Compound; Symmetry; Method; V/N [Å^3/atom]
monoclinic Bi2Te5; C2/m; rVV10; 36.7